Relaxed structures from a DFT study of Si on Hf's site next to W on Hf's site in HfO2 (P21/c)

They can include metastable forms and reference structures, such as a clean host or a free molecule. Learned potentials proposed many of the starting structures, and made any amorphous part.

A periodic cell (Hf46O96SiW, charge -3, net moment 1 μB), relaxed in HSE06:
144
Lattice="-4.2489 10.3633 -5.2169 4.2489 10.3633 5.2169 11.0918 -5.1816 -5.2374" pbc="T T T"
O 5.972 6.661 -7.766
O 6.716 9.068 -7.736
O 6.463 3.678 -7.637
O 8.478 0.854 -7.052
O 8.587 6.1 -7.109
O 8.503 11.272 -7.058
O 3.307 6.015 -7.014
Hf 5.117 4.975 -6.784
Hf 5.107 10.123 -6.776
Hf 7.321 2.38 -6.324
Hf 2.195 7.549 -6.312
Hf 7.3 7.515 -6.342
O 8.977 -1.675 -6.019
O 3.884 3.487 -5.994
O 9.008 3.46 -6.041
O -1.201 8.646 -6.011
O 3.915 8.625 -6.036
O 9.014 8.67 -6.027
O 10.722 -3.776 -5.536
O 10.84 1.26 -5.355
O 5.736 11.611 -5.354
O 5.738 1.251 -5.346
O 0.62 6.44 -5.324
O 5.735 6.414 -5.269
O 10.853 6.439 -5.313
O 0.631 11.623 -5.337
O 10.867 11.552 -5.347
O 6.215 3.921 -5.073
O 1.121 9.111 -5.144
O 6.226 9.095 -5.134
O 8.056 6.868 -4.457
O 8.049 1.714 -4.408
O 2.93 6.905 -4.409
O -2.123 12.064 -4.384
O 2.942 12.088 -4.436
O 8.062 12.066 -4.448
Hf 9.742 2.832 -4.182
Hf 9.767 7.963 -4.163
Hf 9.82 -2.455 -4.134
Hf 4.659 2.81 -4.146
Hf -0.437 7.995 -4.121
Hf 4.664 7.981 -4.149
Hf -0.434 13.192 -4.122
Hf 4.648 13.162 -4.145
Hf 9.787 13.215 -4.148
Hf 6.897 0.198 -3.708
Hf 11.984 0.228 -3.72
Hf 1.757 5.397 -3.685
Hf 6.858 5.395 -3.697
Hf 11.979 5.398 -3.715
Hf 1.751 10.574 -3.685
Hf 6.891 10.577 -3.727
Hf 11.988 10.573 -3.727
Hf 6.864 15.76 -3.699
O 3.527 9.525 -3.456
Si -2.859 10.702 -3.536
O 8.61 -0.892 -3.424
O 3.466 4.301 -3.394
O 8.565 4.301 -3.405
O 8.575 9.457 -3.418
O -1.406 9.652 -3.404
O 3.476 14.676 -3.423
O 8.543 14.676 -3.422
O 10.417 1.341 -2.752
O 10.416 11.61 -2.777
O 5.334 11.695 -2.752
O 5.322 1.325 -2.733
O 0.181 6.499 -2.724
O 5.294 6.517 -2.702
O 10.392 6.5 -2.732
O 0.221 11.736 -2.704
O 5.277 16.883 -2.73
O 0.885 8.994 -2.574
O 5.797 -1.344 -2.516
O 0.672 3.828 -2.488
O 5.771 3.845 -2.483
O 10.88 3.853 -2.53
O 5.808 9.016 -2.52
O 10.903 8.998 -2.523
O 0.685 14.225 -2.485
O 5.768 14.202 -2.502
O 12.711 6.072 -1.855
O 2.517 0.875 -1.821
O 7.624 0.851 -1.814
O 2.491 6.053 -1.804
O 7.615 6.058 -1.81
O 7.633 11.239 -1.833
O 2.554 11.255 -1.838
O 2.498 16.396 -1.795
W -0.75 10.117 -1.561
Hf 4.235 10.145 -1.558
Hf 9.355 10.149 -1.556
Hf 4.222 -0.219 -1.527
Hf -0.905 4.948 -1.509
Hf 4.202 4.96 -1.511
Hf 9.333 4.966 -1.54
Hf -0.895 15.322 -1.514
Hf 4.209 15.326 -1.525
Hf 1.3 2.338 -1.07
Hf 6.448 2.36 -1.098
Hf 11.551 2.382 -1.105
Hf 1.292 7.58 -1.098
Hf 6.438 7.558 -1.092
Hf 11.567 7.554 -1.096
Hf 1.317 12.7 -1.08
Hf 6.464 12.743 -1.101
Hf 1.296 17.958 -1.08
O 3.037 3.468 -0.778
O 8.151 3.458 -0.821
O 13.129 3.569 -0.786
O 8.155 8.646 -0.812
O 3.056 8.653 -0.816
O 3.047 13.814 -0.809
O 4.897 11.619 -0.151
O 4.874 6.436 -0.108
O 9.976 6.441 -0.124
O 0.107 19.305 -0.092
O 0.257 3.937 0.118
O 5.369 3.932 0.116
O 10.433 3.928 0.103
O 0.264 9.107 0.104
O 5.368 9.108 0.076
O 10.463 9.109 0.095
O 0.257 14.248 0.117
O 5.355 14.29 0.115
O 2.075 6.91 0.788
O 7.18 6.908 0.802
O 12.282 6.9 0.793
O 2.107 12.044 0.78
O 7.201 12.073 0.782
O 2.056 17.317 0.84
Hf 3.785 8 1.069
Hf 8.907 7.99 1.07
Hf 3.8 13.16 1.075
Hf 6.007 5.408 1.539
Hf 6.015 10.572 1.498
O 2.631 4.33 1.8
O 2.603 9.474 1.819
O 7.74 9.489 1.802
O 2.623 14.658 1.8
O 4.477 11.68 2.433
O 4.441 6.538 2.495
O 4.959 9.045 2.651
Hf 3.366 10.147 3.713

A periodic cell (Hf46O96SiW, charge -2, net moment 2 μB), relaxed in HSE06:
144
Lattice="-4.2489 10.3633 -5.2169 4.2489 10.3633 5.2169 11.0918 -5.1816 -5.2374" pbc="T T T"
W 7.796 5.306 -8.723
O 6.127 6.51 -7.948
O 6.663 3.812 -7.722
O 6.653 9.033 -7.735
O 8.498 11.237 -7.082
O 8.485 0.878 -7.05
O 3.366 6.047 -7.032
O 8.52 6.093 -6.972
Hf 5.094 4.981 -6.764
Hf 5.065 10.143 -6.76
Hf 7.317 2.368 -6.314
Hf 2.183 7.551 -6.299
Hf 7.304 7.574 -6.32
O 8.965 -1.67 -6.021
O 3.903 3.487 -6.011
O 9.024 3.457 -6.04
O -1.195 8.646 -6.014
O 3.907 8.633 -6.021
O 9.011 8.674 -6.015
O 10.7 -3.778 -5.542
O 10.844 1.273 -5.352
O 0.731 11.51 -5.393
O 5.758 11.616 -5.357
O 10.863 11.623 -5.357
O 5.749 1.255 -5.349
O 0.638 6.412 -5.331
O 5.738 6.44 -5.337
O 10.834 6.455 -5.297
O 6.226 3.931 -5.134
O 1.125 9.047 -5.092
O 6.212 9.11 -5.117
O 8.075 12.07 -4.454
O 8.055 1.713 -4.428
O 2.958 6.857 -4.419
O 8.024 6.929 -4.411
O 2.964 12.088 -4.424
O -2.305 12.163 -4.388
Hf 9.787 -2.407 -4.162
Hf 9.759 2.823 -4.164
Hf 4.655 13.172 -4.152
Hf 9.791 13.201 -4.167
Hf 4.665 2.801 -4.147
Hf -0.437 7.974 -4.126
Hf 4.647 7.995 -4.133
Hf 9.758 7.987 -4.133
Hf 6.876 0.211 -3.691
Hf 11.946 0.24 -3.72
Hf 1.772 5.375 -3.684
Hf 6.871 5.399 -3.712
Hf 11.979 5.412 -3.709
Hf 1.718 10.627 -3.702
Hf 6.885 10.586 -3.717
Hf 11.982 10.586 -3.714
Hf 6.871 15.757 -3.7
O 8.587 -0.89 -3.419
O 8.595 4.328 -3.44
O -1.537 9.494 -3.419
O 3.471 9.487 -3.423
O 8.586 9.495 -3.408
O 3.489 14.682 -3.427
O 8.582 14.657 -3.412
O 3.441 4.229 -3.336
O 5.304 1.332 -2.752
O 5.337 11.7 -2.752
O 10.414 1.335 -2.75
O 0.202 6.476 -2.721
O 5.294 6.497 -2.717
O 10.4 6.522 -2.718
O 10.42 11.696 -2.745
O 5.313 16.883 -2.727
O 5.791 3.835 -2.559
O 0.269 11.596 -2.584
O 5.787 -1.338 -2.492
O 0.651 3.82 -2.5
O 10.893 3.842 -2.518
O 0.721 8.975 -2.492
O 5.795 9.017 -2.511
O 10.891 9.032 -2.492
O 5.788 14.215 -2.504
O 0.771 14.34 -2.356
O 2.506 0.895 -1.817
O 7.625 0.873 -1.828
O 2.514 6.036 -1.799
O 7.611 6.045 -1.819
O 12.702 6.059 -1.837
O 2.593 11.305 -1.84
O 7.631 11.25 -1.828
O 2.536 16.466 -1.82
Hf 4.216 10.151 -1.553
Hf 4.233 -0.219 -1.51
Hf -0.907 4.96 -1.52
Hf 4.269 4.954 -1.505
Hf 9.33 4.957 -1.532
Hf 9.332 10.147 -1.53
Hf -0.832 10.168 -1.525
Hf -0.849 15.313 -1.512
Hf 4.204 15.336 -1.538
Hf 1.232 2.323 -1.141
Hf 6.399 2.384 -1.054
Hf 11.567 2.364 -1.111
Hf 1.345 7.542 -1.093
Hf 6.435 7.544 -1.08
Hf 11.541 7.559 -1.086
Hf 1.303 12.742 -1.125
Hf 6.446 12.745 -1.101
Hf 1.338 17.941 -1.091
O 8.195 3.435 -0.832
O 13.258 3.476 -0.821
O 8.147 8.643 -0.811
O 3.04 8.658 -0.8
O 3.056 13.836 -0.804
O 2.977 3.49 -0.658
O 9.973 6.429 -0.116
O 4.831 6.474 -0.115
O 4.896 11.621 -0.146
O 5.49 4.032 -0.03
O 10.488 3.925 0.1
O 0.221 3.958 0.103
O 0.25 9.117 0.11
O 5.358 9.109 0.103
O 10.445 9.102 0.116
O 5.37 14.276 0.115
O 0.22 19.516 0.094
O 0.219 14.287 0.158
O 2.072 6.887 0.802
O 7.166 6.888 0.79
O 12.288 6.895 0.788
O 2.076 12.068 0.777
O 7.205 12.062 0.771
O 2.066 17.268 0.805
Si 3.155 2.932 0.931
Hf 3.776 13.166 1.049
Hf 3.791 7.994 1.088
Hf 8.877 7.975 1.083
Hf 5.961 5.332 1.512
Hf 6.024 10.573 1.495
O 2.578 4.236 1.799
O 2.596 9.488 1.809
O 7.726 9.485 1.797
O 2.602 14.661 1.809
O 4.449 11.669 2.424
O 4.424 6.528 2.49
O 4.927 9.036 2.708
Hf 3.35 10.159 3.694

A periodic cell (Hf46O96SiW, charge -1, net moment 1 μB), relaxed in HSE06:
144
Lattice="-4.2489 10.3633 -5.2169 4.2489 10.3633 5.2169 11.0918 -5.1816 -5.2374" pbc="T T T"
Hf 7.76 5.401 -8.922
O 6.166 6.518 -7.962
O 6.643 3.852 -7.728
O 6.663 9.025 -7.727
O 8.495 0.886 -7.076
O 8.464 6.043 -7.035
O 3.359 6.07 -7.049
O 8.49 11.234 -7.046
Hf 5.067 4.977 -6.754
Hf 5.082 10.145 -6.759
Hf 7.306 2.369 -6.313
Hf 2.149 7.62 -6.322
Hf 7.298 7.554 -6.315
O 9.035 -1.72 -6.05
O 3.894 3.477 -6.024
O 9.014 3.465 -6.024
O 3.919 8.636 -6.033
O 9.013 8.642 -6.027
O -1.219 8.712 -6.049
O 10.891 -3.924 -5.353
O 10.855 1.243 -5.355
O 5.731 1.258 -5.372
O 10.849 11.617 -5.368
O 0.611 6.428 -5.343
O 5.747 6.431 -5.342
O 10.85 6.434 -5.331
O 5.76 11.617 -5.35
O 0.641 11.721 -5.21
O 6.217 3.924 -5.11
O 6.223 9.102 -5.113
O 1.205 8.982 -4.973
O 8.059 1.696 -4.453
O 3.002 12.01 -4.461
O 2.977 6.841 -4.436
O 8.058 6.894 -4.43
O -2.126 12.09 -4.393
O 8.062 12.075 -4.438
Hf 9.77 7.987 -4.153
W -0.408 13.152 -4.161
Hf 4.634 13.16 -4.162
Hf 9.757 -2.369 -4.143
Hf 4.67 2.807 -4.128
Hf 9.749 2.793 -4.144
Hf -0.413 8.011 -4.129
Hf 4.637 7.988 -4.146
Hf 9.767 13.177 -4.146
Hf 6.832 0.201 -3.672
Hf 12.002 0.198 -3.71
Hf 1.774 5.401 -3.706
Hf 6.867 5.399 -3.697
Hf 11.98 5.394 -3.705
Hf 1.71 10.591 -3.741
Hf 6.872 10.578 -3.709
Hf 11.998 10.595 -3.741
Hf 6.868 15.765 -3.693
O 8.622 -0.858 -3.439
O 3.45 4.265 -3.37
O 8.585 4.306 -3.412
O -1.643 9.476 -3.401
O 3.475 9.48 -3.413
O 8.581 9.473 -3.413
O 3.463 14.654 -3.414
O 8.581 14.667 -3.424
O 5.399 1.431 -2.793
O 10.432 11.697 -2.759
O 5.914 -1.453 -2.65
O 10.434 1.337 -2.737
O 0.205 6.525 -2.731
O 5.306 6.524 -2.722
O 10.426 6.521 -2.727
O 0.147 11.699 -2.69
O 5.313 11.694 -2.736
O 5.264 16.832 -2.734
O 0.661 14.175 -2.558
O 0.672 3.841 -2.483
O 5.787 3.899 -2.488
O 10.898 3.852 -2.5
O 0.648 9.04 -2.454
O 5.794 9.035 -2.5
O 10.915 9.033 -2.545
O 5.785 14.202 -2.502
O 2.451 0.774 -1.784
O 7.637 0.86 -1.824
O 2.499 6.051 -1.801
O 7.636 6.09 -1.821
O 12.747 6.06 -1.829
O 2.493 11.246 -1.838
O 7.63 11.255 -1.835
O 2.492 16.415 -1.816
Si 3.662 -0.373 -1.698
Hf 4.196 10.147 -1.567
Hf -0.907 15.297 -1.558
Hf 9.32 4.95 -1.526
Hf -0.892 4.97 -1.529
Hf 4.232 4.973 -1.517
Hf -0.901 10.153 -1.51
Hf 9.345 10.153 -1.549
Hf 4.222 15.327 -1.532
Hf 6.385 2.316 -1.098
Hf 1.335 2.396 -1.05
Hf 11.555 2.372 -1.104
Hf 1.319 7.559 -1.084
Hf 6.452 7.571 -1.086
Hf 11.558 7.565 -1.111
Hf 1.314 12.726 -1.103
Hf 6.446 12.741 -1.103
Hf 1.295 17.893 -1.099
O 8.137 3.466 -0.814
O 13.275 3.468 -0.822
O 3.035 8.649 -0.801
O 3.029 13.826 -0.809
O 3.071 3.445 -0.746
O 8.127 8.712 -0.748
O 4.878 6.459 -0.119
O 9.985 6.452 -0.118
O 4.858 11.627 -0.136
O 10.476 9.114 0.035
O 0.254 3.907 0.109
O 5.367 3.942 0.101
O 10.466 3.928 0.099
O 0.232 9.101 0.134
O 5.341 9.119 0.102
O 0.246 14.29 0.083
O 5.35 14.281 0.111
O 0.242 19.469 0.112
O 2.064 6.91 0.806
O 7.191 6.906 0.799
O 12.306 6.892 0.767
O 7.184 12.048 0.798
O 2.071 12.074 0.792
O 2.09 17.271 0.753
Hf 3.776 7.983 1.078
Hf 8.954 7.978 1.081
Hf 3.774 13.181 1.071
Hf 6.012 5.396 1.503
Hf 5.937 10.597 1.458
O 2.61 4.307 1.798
O 2.616 9.497 1.808
O 2.619 14.684 1.794
O 7.676 9.458 1.924
O 4.438 6.506 2.485
O 4.458 11.702 2.478
O 4.912 9.02 2.71
Hf 3.359 10.146 3.696

A periodic cell (Hf46O96SiW, net moment 2 μB), relaxed in HSE06:
144
Lattice="-4.2489 10.3633 -5.2169 4.2489 10.3633 5.2169 11.0918 -5.1816 -5.2374" pbc="T T T"
O 5.994 6.621 -7.869
O 6.492 3.696 -7.656
O 6.69 9.072 -7.734
O 8.348 5.905 -7.358
O 8.491 0.92 -7.079
O 3.326 6.026 -7.029
O 8.519 11.278 -7.036
Hf 5.099 4.981 -6.786
Hf 5.106 10.152 -6.758
Hf 7.248 7.515 -6.395
Hf 7.28 2.36 -6.311
Hf 2.213 7.557 -6.323
O 9.021 8.588 -6.103
O 8.942 -1.614 -6.014
O 3.885 3.488 -5.998
O 9.002 3.495 -6.036
O -1.181 8.643 -6.022
O 3.914 8.655 -6.018
O 10.69 -3.655 -5.555
O 10.85 1.283 -5.355
O 10.848 6.432 -5.387
O 5.737 1.248 -5.346
O 0.632 6.441 -5.345
O 5.736 6.432 -5.307
O 0.624 11.62 -5.334
O 5.825 11.639 -5.346
O 10.868 11.706 -5.328
O 6.222 3.921 -5.085
O 1.124 9.105 -5.104
O 6.233 9.09 -5.132
O -3.848 9.598 -4.733
O 8.109 6.776 -4.584
O -2.244 11.881 -4.467
O 8.062 1.708 -4.425
O 2.94 6.892 -4.422
O 2.953 12.065 -4.433
O 8.153 12.11 -4.394
Hf -0.404 7.94 -4.161
Hf 9.744 7.967 -4.19
Hf 9.784 -2.396 -4.141
Hf 4.655 2.808 -4.147
Hf 9.765 2.802 -4.137
Hf 4.661 7.985 -4.14
Hf -0.477 13.158 -4.131
Hf 4.663 13.176 -4.144
W 9.837 13.23 -4.093
Hf 6.891 0.206 -3.701
Hf 11.974 0.225 -3.717
Hf 1.775 5.387 -3.699
Hf 6.873 5.39 -3.709
Hf 11.993 5.397 -3.702
Si -2.833 10.513 -3.737
Hf 1.765 10.581 -3.705
Hf 6.905 10.596 -3.719
Hf 11.968 10.605 -3.714
Hf 6.895 15.77 -3.714
O -1.561 9.511 -3.468
O 8.601 -0.862 -3.398
O 3.455 4.271 -3.374
O 8.592 4.285 -3.399
O 8.557 9.427 -3.436
O 3.46 9.473 -3.4
O 3.464 14.657 -3.409
O 8.594 14.693 -3.441
O 10.414 6.514 -2.769
O 10.387 11.648 -2.764
O 5.312 11.689 -2.756
O 5.322 1.331 -2.731
O 10.444 1.355 -2.727
O 0.218 6.51 -2.732
O 5.302 6.507 -2.718
O 0.167 11.686 -2.733
O 5.291 16.878 -2.74
O 5.792 -1.333 -2.505
O 0.652 3.846 -2.514
O 5.781 3.849 -2.481
O 10.936 3.855 -2.486
O 0.647 9.027 -2.475
O 5.783 9.033 -2.502
O 10.887 9.032 -2.529
O 0.661 14.202 -2.509
O 5.777 14.203 -2.514
O 7.643 6.095 -1.858
O 2.518 0.9 -1.843
O 7.639 0.886 -1.811
O 2.51 6.052 -1.805
O 12.709 6.067 -1.824
O 2.499 11.247 -1.826
O 7.621 11.231 -1.839
O 2.509 16.427 -1.824
Hf 4.221 -0.209 -1.54
Hf 4.209 4.947 -1.507
Hf -0.915 4.971 -1.52
Hf 9.345 4.972 -1.54
Hf -0.879 10.127 -1.504
Hf 4.222 10.15 -1.531
Hf 9.331 10.139 -1.548
Hf -0.904 15.328 -1.522
Hf 4.241 15.324 -1.545
Hf 1.278 2.378 -1.128
Hf 6.45 2.37 -1.096
Hf 11.627 2.41 -1.057
Hf 1.341 7.551 -1.076
Hf 6.433 7.55 -1.092
Hf 11.549 7.589 -1.101
Hf 1.326 12.741 -1.1
Hf 6.46 12.739 -1.106
Hf 1.379 17.895 -1.089
O 8.152 3.487 -0.795
O 3.033 8.671 -0.769
O 8.134 8.657 -0.802
O 3.028 13.845 -0.81
O 3.005 3.453 -0.744
O 13.423 3.505 -0.683
O 4.871 6.423 -0.11
O 9.979 6.445 -0.141
O 4.88 11.625 -0.147
O 5.329 3.9 0.128
O 10.486 3.93 0.1
O 0.255 3.974 0.106
O 0.236 9.112 0.124
O 5.34 9.095 0.145
O 10.448 9.112 0.098
O 0.208 14.316 0.098
O 5.349 14.293 0.097
O 2.082 6.902 0.806
O 7.188 6.877 0.78
O 12.27 6.935 0.783
O 2.061 12.083 0.785
O 7.199 12.056 0.769
O 2.103 17.271 0.788
Hf 3.774 8.009 1.13
Hf 8.9 7.983 1.07
Hf 3.777 13.184 1.063
Hf 6 5.391 1.506
Hf 6.022 10.583 1.51
O 2.592 4.279 1.819
O 7.716 9.468 1.815
O 2.593 14.671 1.806
O 2.609 9.493 1.873
O 4.459 11.69 2.434
O 4.452 6.508 2.498
O 4.908 9.045 2.839
Hf 3.374 10.267 3.762

A periodic cell (Hf46O96SiW, charge +1, net moment 1 μB), relaxed in HSE06:
144
Lattice="-4.2489 10.3633 -5.2169 4.2489 10.3633 5.2169 11.0918 -5.1816 -5.2374" pbc="T T T"
O 5.85 6.747 -7.939
O 6.666 9.041 -7.789
O 6.512 3.746 -7.603
O 8.269 5.923 -7.4
O 8.497 0.91 -7.065
O 3.311 6.033 -7.022
O 8.504 11.253 -7.03
Hf 5.065 4.962 -6.751
Hf 5.112 10.146 -6.753
Hf 7.264 7.528 -6.402
Hf 7.282 2.365 -6.296
Hf 2.205 7.564 -6.316
O 9.014 8.589 -6.107
O 3.883 3.487 -5.989
O 8.995 3.504 -6.024
O -1.184 8.649 -6.013
O 3.908 8.662 -6.013
O 8.971 -1.636 -5.929
O 10.631 -3.61 -5.489
O 10.866 1.271 -5.352
O 5.748 6.429 -5.351
O 10.841 6.433 -5.39
O 5.796 11.626 -5.351
O 5.74 1.24 -5.335
O 0.629 6.439 -5.338
O 0.626 11.62 -5.338
O 10.896 11.718 -5.348
O 6.244 9.085 -5.153
O 6.206 3.908 -5.054
O 1.12 9.103 -5.099
O -3.863 9.612 -4.757
O 8.107 6.775 -4.596
O -2.234 11.864 -4.492
O 8.08 1.682 -4.427
O 2.945 6.885 -4.422
O 2.958 12.053 -4.443
O 8.097 12.115 -4.4
Hf -0.406 7.936 -4.156
Hf 9.742 7.966 -4.188
W 9.778 -2.392 -4.147
Hf 4.651 2.797 -4.125
Hf 9.769 2.802 -4.133
Hf 4.656 7.984 -4.145
Hf -0.472 13.157 -4.132
Hf 4.665 13.171 -4.146
Hf 9.809 13.24 -4.06
Si -2.833 10.505 -3.764
Hf 6.89 0.194 -3.71
Hf 11.981 0.228 -3.714
Hf 1.774 5.385 -3.693
Hf 6.877 5.385 -3.711
Hf 11.991 5.4 -3.709
Hf 1.765 10.58 -3.705
Hf 6.891 10.59 -3.719
Hf 11.98 10.591 -3.711
Hf 6.878 15.785 -3.702
O -1.581 9.501 -3.456
O 8.629 -0.941 -3.418
O 3.451 4.263 -3.368
O 8.588 4.275 -3.393
O 8.566 9.44 -3.441
O 3.457 9.465 -3.396
O 3.464 14.643 -3.405
O 8.551 14.681 -3.405
O 10.409 6.513 -2.767
O 5.334 1.318 -2.733
O 10.445 1.344 -2.728
O 0.212 6.505 -2.725
O 5.309 6.501 -2.736
O 10.418 11.647 -2.747
O 0.154 11.681 -2.735
O 5.311 11.69 -2.744
O 5.284 16.882 -2.741
O 5.791 -1.332 -2.506
O 5.777 3.841 -2.47
O 0.651 3.852 -2.488
O 10.932 3.855 -2.492
O 0.634 9.029 -2.471
O 5.783 9.03 -2.51
O 10.898 9.024 -2.518
O 0.661 14.199 -2.51
O 5.784 14.208 -2.512
O 7.651 6.096 -1.863
O 2.521 0.909 -1.845
O 7.651 0.862 -1.836
O 2.511 6.056 -1.804
O 12.712 6.09 -1.835
O 7.63 11.241 -1.844
O 2.498 11.252 -1.83
O 2.521 16.424 -1.839
Hf 4.221 -0.209 -1.537
Hf 4.21 4.945 -1.507
Hf -0.912 4.981 -1.508
Hf 9.347 4.969 -1.54
Hf -0.887 10.128 -1.504
Hf 4.22 10.147 -1.529
Hf 9.332 10.137 -1.545
Hf -0.895 15.335 -1.526
Hf 4.243 15.318 -1.541
Hf 1.282 2.375 -1.114
Hf 6.461 2.358 -1.1
Hf 11.622 2.409 -1.065
Hf 6.435 7.548 -1.099
Hf 1.346 7.555 -1.075
Hf 11.544 7.588 -1.101
Hf 1.326 12.741 -1.1
Hf 6.448 12.73 -1.098
Hf 1.397 17.885 -1.114
O 8.153 3.482 -0.797
O 3.033 8.671 -0.768
O 8.139 8.657 -0.803
O 3.02 13.856 -0.792
O 2.984 3.465 -0.737
O 13.406 3.511 -0.744
O 4.877 6.423 -0.121
O 10.021 6.453 -0.132
O 4.87 11.622 -0.131
O 0.196 3.935 0.145
O 5.326 3.891 0.125
O 10.482 3.934 0.102
O 0.23 9.114 0.118
O 5.346 9.094 0.14
O 10.456 9.104 0.1
O 0.198 14.318 0.102
O 5.346 14.286 0.108
O 2.082 6.909 0.814
O 7.197 6.867 0.769
O 12.344 6.933 0.79
O 7.196 12.046 0.767
O 2.057 12.086 0.782
O 2.1 17.267 0.791
Hf 3.778 8.013 1.128
Hf 8.891 7.988 1.073
Hf 3.774 13.18 1.073
Hf 6.006 5.382 1.496
Hf 6.015 10.58 1.518
O 2.589 4.275 1.819
O 7.707 9.463 1.821
O 2.582 14.646 1.844
O 2.62 9.516 1.858
O 4.456 6.501 2.484
O 4.454 11.697 2.471
O 4.905 9.044 2.834
Hf 3.353 10.266 3.755

A periodic cell (Hf46O96SiW, charge +3, net moment 1 μB), relaxed in HSE06:
144
Lattice="-4.2489 10.3633 -5.2169 4.2489 10.3633 5.2169 11.0918 -5.1816 -5.2374" pbc="T T T"
O 7.173 4.699 -9.994
O 5.917 6.772 -8.077
O 6.597 9.07 -7.752
O 6.514 3.735 -7.639
O 8.278 5.967 -7.364
O 8.483 0.87 -7.047
O 3.348 6.06 -7.043
O 8.491 11.256 -7.024
Hf 5.063 4.933 -6.755
Hf 5.102 10.196 -6.697
Hf 7.28 7.566 -6.365
Hf 7.279 2.366 -6.309
Hf 2.204 7.566 -6.316
O 9.006 8.616 -6.087
O 9.054 -1.752 -5.961
O 3.881 3.487 -6.003
O 8.995 3.489 -6.042
O -1.199 8.651 -6.019
O 3.913 8.674 -6.036
O 10.588 -3.687 -5.467
O 5.755 6.436 -5.405
O 10.833 6.432 -5.384
O 10.891 11.741 -5.354
O 5.725 1.248 -5.331
O 10.879 1.224 -5.342
O 0.618 6.447 -5.332
O 0.616 11.628 -5.338
O 5.785 11.627 -5.333
O 6.206 3.908 -5.074
O 1.111 9.107 -5.108
O 6.238 9.096 -5.131
O 11.211 -1.332 -4.988
O 8.097 6.803 -4.577
O -2.249 11.961 -4.465
O 2.955 12.05 -4.451
O 8.075 1.666 -4.436
O 2.944 6.887 -4.438
O 8.068 12.123 -4.379
Hf -0.423 7.952 -4.158
Hf 9.746 7.979 -4.182
W 9.702 -2.309 -4.089
Hf 4.637 2.814 -4.128
Hf 9.756 2.797 -4.138
Hf 4.647 7.986 -4.149
Hf -0.452 13.176 -4.123
Hf 4.655 13.171 -4.139
Hf 9.757 13.2 -4.06
Hf 6.817 0.24 -3.725
Hf 11.992 0.243 -3.684
Hf 1.768 5.397 -3.695
Hf 6.879 5.384 -3.722
Hf 11.966 5.397 -3.725
Si -2.82 10.608 -3.725
Hf 1.76 10.582 -3.706
Hf 6.878 10.579 -3.688
Hf 11.98 10.591 -3.718
Hf 6.858 15.765 -3.682
O 8.627 -0.946 -3.471
O -1.612 9.543 -3.476
O 3.445 4.278 -3.378
O 8.589 4.276 -3.403
O 3.457 9.468 -3.405
O 8.569 9.451 -3.43
O 3.472 14.643 -3.401
O 8.555 14.708 -3.428
O 5.315 6.504 -2.759
O 10.403 6.516 -2.761
O 5.311 1.331 -2.735
O 10.426 1.348 -2.716
O 0.191 6.505 -2.721
O 10.413 11.634 -2.746
O 0.146 11.687 -2.734
O 5.304 11.702 -2.726
O 5.291 16.886 -2.73
O 5.803 -1.323 -2.516
O 5.777 3.846 -2.485
O 0.659 3.856 -2.452
O 10.928 3.855 -2.495
O 0.615 9.027 -2.483
O 5.779 9.034 -2.504
O 10.907 9.015 -2.524
O 0.662 14.201 -2.514
O 5.802 14.226 -2.509
O 7.637 0.864 -1.861
O 7.648 6.086 -1.862
O 2.527 0.906 -1.836
O 2.511 6.068 -1.817
O 12.697 6.068 -1.83
O 2.486 11.244 -1.828
O 7.623 11.235 -1.821
O 2.525 16.402 -1.84
Hf 4.229 -0.217 -1.53
Hf -0.908 4.993 -1.531
Hf 4.218 4.968 -1.527
Hf 9.338 4.964 -1.54
Hf -0.887 10.129 -1.503
Hf 4.21 10.146 -1.526
Hf 9.33 10.138 -1.545
Hf -0.888 15.347 -1.528
Hf 4.246 15.312 -1.528
Hf 1.35 2.372 -1.133
Hf 6.454 2.369 -1.1
Hf 11.601 2.417 -1.066
Hf 1.341 7.553 -1.077
Hf 6.446 7.553 -1.105
Hf 11.52 7.579 -1.133
Hf 1.327 12.741 -1.099
Hf 6.434 12.726 -1.088
Hf 1.414 17.854 -1.141
O 8.153 3.475 -0.8
O 13.409 3.479 -0.75
O 8.161 8.642 -0.803
O 3.03 8.661 -0.777
O 3.026 13.843 -0.793
O 2.985 3.486 -0.748
O 4.883 6.434 -0.133
O 10.059 6.447 -0.118
O 4.861 11.617 -0.116
O 5.33 3.902 0.111
O 10.478 3.927 0.104
O 0.219 9.103 0.112
O 5.351 9.095 0.136
O 10.487 9.108 0.092
O 0.198 14.33 0.096
O 5.342 14.286 0.118
O 2.08 6.903 0.812
O 7.205 6.869 0.772
O 12.374 7.016 0.826
O 2.046 12.088 0.794
O 7.184 12.059 0.778
O 2.075 17.294 0.797
Hf 3.791 7.99 1.101
Hf 8.894 7.988 1.074
Hf 3.769 13.171 1.076
Hf 6.019 5.376 1.483
Hf 6.016 10.575 1.513
O 2.577 4.276 1.83
O 2.608 9.504 1.828
O 7.716 9.47 1.817
O 2.592 14.659 1.834
O 4.462 6.486 2.472
O 4.451 11.699 2.495
O 4.901 9.023 2.823
Hf 3.317 10.203 3.669
